Calculated properties

- (0001)-oriented hexagonal In4 Pt4 Y1 surface (P6$_{3}$/mmc): RPBE (remark: on (0001), nearest to Pt) RPBE activation energy for H$_{2}$ dissociation from the gas phase 0.76 eV, transition-state energy E$_{TS}$ for dissociative adsorption of H$_{2}$ with the RPBE functional 0.76 eV
- (010)-oriented monoclinic Cu2 S3 Si1 Te1 Zn1 surface (Cm): RPBE (remark: on (010), next to S and Zn) RPBE activation energy for H$_{2}$ dissociation from the gas phase 1.077 eV, transition-state energy E$_{TS}$ for dissociative adsorption of H$_{2}$ with the RPBE functional 1.08 eV
- Ni3Pt4Sn (I4/mmm), (001) surface: RPBE (remark: on (001), next to Ni and Pt) RPBE activation energy for H$_{2}$ dissociation from the gas phase 0.28 eV, dissociation barrier of adsorbed H$_{2}$ (RPBE) 0.36 eV, transition-state energy E$_{TS}$ for dissociative adsorption of H$_{2}$ with the RPBE functional 0.28 eV, RPBE energy of H$_{2}$ fragments coadsorbed on neighboring sites 0.07 eV
- (10-14)-oriented rhombohedral Al8 C7 Zr1 surface (R-3m): RPBE (remark: on (10−14), next to Al and C) RPBE activation energy for H$_{2}$ dissociation from the gas phase 0.476 eV, transition-state energy E$_{TS}$ for dissociative adsorption of H$_{2}$ with the RPBE functional 0.48 eV